Calculations on monoclinic Ge1 O4 Si1 [C2] (at a pressure of 12 GPa) with PBE yield an electron effective mass of 0.51 electron masses. With LDA, we obtain for tetragonal C1 O2 Ti2 [I-4m2] (at a pressure of 8 GPa) a volume of 10.9 Å³ per atom. Calculations on rutile SnO2 [P42/mnm] (+1.2% shear strain between [100] and [001]) with PBEsol yield a lowest optical phonon at the zone centre (negative if imaginary) of 102.7 cm⁻¹. With PET-OMat-S (machine-learned potential), we obtain for Pt2Ni2GeSi3 [Pm] (+1.6% biaxial strain in the (001) plane) a volume of 14.4 Å³ per atom. With HSE06, we obtain for tetragonal Cs1 Mn1 Sb1 [P4/nmm] a calculated band gap of 1.47 eV. With rev-vdW-DF2, we obtain for hexagonal Al4 La1 Ti1 [P6/mmm] a volume of 20.0 Å³ per atom. Calculations on trigonal Fe1 Ni2 Pt1 [P3m1] with MACE-MPA-0 (machine-learned potential) yield an elastic constant C44 of 59.54 GPa, a Poisson's ratio (Hill average) of 0.335, a longitudinal speed of sound in a polycrystal of 4.935 km/s, a transverse speed of sound in a polycrystal of 2.461 km/s and an elastic Debye temperature of 351.5 K. With PBE, we obtain for monoclinic Al5 Co2 Ru3 [P2/m] (+1.5% axial strain in the [100] direction) a lattice constant a of 6.679 Å, a lattice constant b of 2.949 Å, a lattice constant c of 6.566 Å, a density of 7.139 g/cm³, a mean distance to the nearest neighbour of 2.531 Å and a shortest distance from Al to its first shell of neighbours of 2.502 Å. Calculations on WTiSi2 [P-6m2] with LDA yield a density of states within about 0.2 eV of the Fermi level of 0.430 states/eV per atom, a mean Fermi velocity of 4.672 10⁵ m/s, a shear modulus (Hill average) of 89.65 GPa, a Young's modulus (Hill average) of 232.2 GPa, an elastic constant C11 of 245.2 GPa and an elastic constant C12 of 129.4 GPa. Calculations on 21R-SiC [R3m] with revTPSS yield a density of states within about 0.4 eV of the Fermi level of 0.180 states/eV per atom. With SevenNet-l3i5 (machine-learned potential), we obtain for rhombohedral Al1 In3 O6 [R3] ((0001) plane strained biaxially by -1.6%) an energy relative to the unstrained cell of 6.883 meV/atom and a mean in-plane stress, positive in tension of -5.844 GPa. With LDA, we obtain for hexagonal Be1 Mg1 [P-6m2] (at a pressure of 8 GPa) a volume of 13.1 Å³ per atom.